DFT results

Formula & Space group & System & Theory & Remark & V/N [Å^3/atom] \\
\hline
MoAu5 & Cmmm & - & GGA-PBEsol & not the ground state & 16.9 \\
Ta3Ni & Pm-3n & - & MACE-MPA-0 (machine-learned potential) & - & 16.1 \\
Ge3Si4C3 & Cm & at 8 GPa & HSE & doubtful: the cell's symmetry or starting geometry may have kept it from a lower structure & 13.2 \\
TiNiCu2 & P4/nmm & - & MS1 & - & 12.3 \\